{"compound": "amorphous In-Zn oxide (In:Zn = 1:5)", "system": "Zn atom (bonded to 4 O; 3.56 Å from the defect) at an O vacancy holding one H (charge +1; as H on metal; the missing O was bonded to 2 In and 2 Zn; nearest metals Zn at 1.9 Å, In at 2.2 Å, In at 2.4 Å, Zn at 2.7 Å and Zn at 3.6 Å)", "method": "r2SCAN meta-GGA", "remark": "not checked against measurements; a learned potential made the glass; without the cell's charged background, about 0.2 eV higher per unit of positive charge; with the core hole its sign may differ", "Zn 1s binding energy shift in the initial-state approximation, relative to the Zn mean in the pristine film [eV]": -0.05, "initial-state ΔBE(Zn 1s) vs. the same atom without the defect [eV]": 0.11}
{"compound": "amorphous GaZnO_x (Ga/Zn = 1/2)", "system": "Zn atom (bonded to 4 O; 3.77 Å from the defect) at interstitial H (charge +1; as a hydroxyl; nearest metals Zn at 2.3 Å, Zn at 2.4 Å, Ga at 2.5 Å, Zn at 2.8 Å and Zn at 3.0 Å)", "method": "r2SCAN meta-GGA", "remark": "not checked against measurements; a learned potential made the glass; without the cell's charged background, about 0.2 eV higher per unit of positive charge; with the core hole its sign may differ", "Zn 1s binding energy shift in the initial-state approximation, relative to the Zn mean in the pristine film [eV]": 0.05, "initial-state ΔBE(Zn 1s) vs. the same atom without the defect [eV]": 0.02}
{"compound": "amorphous Ga-Zn oxide (Ga:Zn = 1:5)", "system": "Zn atom (with a share of the trapped electrons; neighbours O at 1.91, 1.97 and 2.25 Å; nearest metal Zn at 2.49 Å; 4.9 Å from the defect) at interstitial H (charge -1; as a hydroxyl; nearest metals Zn at 2.5 Å, Zn at 2.5 Å, Zn at 2.8 Å, Zn at 2.9 Å and Ga at 3.0 Å)", "method": "r2SCAN meta-GGA", "remark": "not checked against measurements; a learned potential made the glass; metals trap two of the electrons, and in HSE06 such forms are almost never as stable as charge +1; includes a lasting rearrangement of the glass; without the cell's charged background, about 0.2 eV higher per unit of positive charge; with the core hole its sign may differ", "Zn 1s binding energy shift in the initial-state approximation, relative to the Zn mean in the pristine film [eV]": 0.99, "initial-state ΔBE(Zn 1s) vs. the same atom without the defect [eV]": 0.95}
{"compound": "amorphous Ga-Zn oxide (Ga:Zn = 5:1)", "system": "Zn atom (bonded to 4 O; 3.28 Å from the defect) at an O vacancy holding one H (charge +1; as H on metal; the missing O was bonded to 3 Ga; nearest metals Ga at 1.6 Å, Ga at 2.0 Å, Ga at 3.0 Å, Ga at 3.1 Å and Zn at 3.3 Å)", "method": "r2SCAN meta-GGA", "remark": "not checked against measurements; a learned potential made the glass; includes a lasting rearrangement of the glass; without the cell's charged background, about 0.2 eV higher per unit of positive charge; with the core hole its sign may differ", "Zn 1s binding energy shift in the initial-state approximation, relative to the Zn mean in the pristine film [eV]": 0.55, "initial-state ΔBE(Zn 1s) vs. the same atom without the defect [eV]": 0.65}
{"compound": "amorphous In-Zn oxide (In:Zn = 5:1)", "system": "Zn atom (bonded to 5 O; 3.37 Å from the defect) at interstitial H (charge -1; as H on metal; nearest metals In at 1.9 Å, In at 1.9 Å, In at 3.1 Å, In at 3.3 Å and Zn at 3.4 Å)", "method": "r2SCAN meta-GGA", "remark": "not checked against measurements; a learned potential made the glass; usually not the lowest form at this charge; without the cell's charged background, about 0.2 eV higher per unit of positive charge; with the core hole its sign may differ", "Zn 1s binding energy shift in the initial-state approximation, relative to the Zn mean in the pristine film [eV]": 0.27, "initial-state ΔBE(Zn 1s) vs. the same atom without the defect [eV]": -0.03}
{"compound": "InGaZnO4 (amorphous)", "system": "Zn atom (bonded to 3 O; to 4 O without the defect; 2.26 Å from the defect) at an O vacancy (charge +2; the missing O was bonded to 4 Zn; nearest metals Zn at 2.3 Å, Zn at 2.4 Å, Zn at 2.4 Å, Zn at 3.3 Å and Zn at 3.4 Å)", "method": "r2SCAN meta-GGA", "remark": "not checked against measurements; a learned potential made the glass; without the cell's charged background, about 0.2 eV higher per unit of positive charge; with the core hole its sign may differ", "Zn 1s binding energy shift in the initial-state approximation, relative to the Zn mean in the pristine film [eV]": 0.95, "initial-state ΔBE(Zn 1s) vs. the same atom without the defect [eV]": 0.94}
{"compound": "amorphous In-Ga-Zn oxide (In:Ga:Zn = 2:1:3)", "system": "Zn atom (bonded to 4 O; 3.69 Å from the defect) at an O vacancy (charge 0; the missing O was bonded to 1 In and 3 Zn; nearest metals In at 1.4 Å, Zn at 1.9 Å, Zn at 2.0 Å, Zn at 2.2 Å and Zn at 3.2 Å)", "method": "r2SCAN meta-GGA", "remark": "not checked against measurements; a learned potential made the glass; with the core hole its sign may differ", "Zn 1s binding energy shift in the initial-state approximation, relative to the Zn mean in the pristine film [eV]": 0.17, "initial-state ΔBE(Zn 1s) vs. the same atom without the defect [eV]": -0.30}
{"compound": "amorphous Ga-Zn oxide (Ga:Zn = 2:1)", "system": "Zn atom (bonded to 5 O; 3.62 Å from the defect) at an O vacancy holding one H (charge -1; as H on metal; the missing O was bonded to 2 Ga and 1 Zn; nearest metals Ga at 1.4 Å, Zn at 1.8 Å, Ga at 2.2 Å, Ga at 3.1 Å and Ga at 3.2 Å)", "method": "r2SCAN meta-GGA", "remark": "not checked against measurements; a learned potential made the glass; metals trap two of the electrons; without the cell's charged background, about 0.2 eV higher per unit of positive charge; with the core hole its sign may differ", "Zn 1s binding energy shift in the initial-state approximation, relative to the Zn mean in the pristine film [eV]": 0.35, "initial-state ΔBE(Zn 1s) vs. the same atom without the defect [eV]": 0.08}
{"compound": "amorphous In-Ga-Zn oxide (In:Ga:Zn = 2:1:1)", "system": "Zn atom (bonded to 4 O; 2.53 Å from the defect) at interstitial H (charge +1; as a hydroxyl; nearest metals Zn at 2.5 Å, In at 2.6 Å, Zn at 2.7 Å, Ga at 2.9 Å and Zn at 2.9 Å)", "method": "r2SCAN meta-GGA", "remark": "not checked against measurements; a learned potential made the glass; includes a lasting rearrangement of the glass; without the cell's charged background, about 0.2 eV higher per unit of positive charge; with the core hole its sign may differ", "Zn 1s binding energy shift in the initial-state approximation, relative to the Zn mean in the pristine film [eV]": -0.14, "initial-state ΔBE(Zn 1s) vs. the same atom without the defect [eV]": 0.15}
{"compound": "amorphous InGaZnO_x (In/Ga/Zn molar ratio 1/3/2)", "system": "Zn atom (bonded to 4 O; 2.59 Å from the defect) at interstitial H (charge +1; as a hydroxyl; nearest metals Zn at 2.4 Å, In at 2.5 Å, Zn at 2.6 Å, Ga at 2.8 Å and Zn at 3.5 Å)", "method": "r2SCAN meta-GGA", "remark": "not checked against measurements; a learned potential made the glass; without the cell's charged background, about 0.2 eV higher per unit of positive charge; with the core hole its sign may differ", "Zn 1s binding energy shift in the initial-state approximation, relative to the Zn mean in the pristine film [eV]": -0.06, "initial-state ΔBE(Zn 1s) vs. the same atom without the defect [eV]": 0.35}
{"compound": "amorphous InGaZnO_x (In/Ga/Zn molar ratio 1/4/1)", "system": "Zn atom (bonded to 4 O; 3.39 Å from the defect) at interstitial H (charge -1; as H on metal; nearest metals In at 1.8 Å, Ga at 2.2 Å, Ga at 2.5 Å, Ga at 2.7 Å and In at 2.8 Å)", "method": "r2SCAN meta-GGA", "remark": "not checked against measurements; a learned potential made the glass; usually not the lowest form at this charge; includes a lasting rearrangement of the glass; without the cell's charged background, about 0.2 eV higher per unit of positive charge; with the core hole its sign may differ", "Zn 1s binding energy shift in the initial-state approximation, relative to the Zn mean in the pristine film [eV]": 0.33, "initial-state ΔBE(Zn 1s) vs. the same atom without the defect [eV]": 0.23}
{"compound": "amorphous InGaZnO_x (In/Ga/Zn molar ratio 1/3/6)", "system": "Zn atom (bonded to 4 O; 3.09 Å from the defect) at an O vacancy (charge +2; the missing O was bonded to 4 Zn; nearest metals Zn at 2.4 Å, Zn at 2.8 Å, Zn at 3.0 Å, Zn at 3.1 Å and Ga at 3.6 Å)", "method": "r2SCAN meta-GGA", "remark": "not checked against measurements; a learned potential made the glass; includes a lasting rearrangement of the glass; without the cell's charged background, about 0.2 eV higher per unit of positive charge; with the core hole its sign may differ", "Zn 1s binding energy shift in the initial-state approximation, relative to the Zn mean in the pristine film [eV]": 0.57, "initial-state ΔBE(Zn 1s) vs. the same atom without the defect [eV]": 0.27}